First-principles data

According to r2SCAN on r2SCAN+rVV10 geometries, a free-standing (101) film of 3 cation layers cut from polar orthorhombic (Pca21) HfO2 (polar axis c, bare, faces named by its polarization as cut) (remark: not checked against measurements) has an E<sub>rel</sub> of the parent crystal (reference: bulk monoclinic P21/c) of 61.7 meV per cation.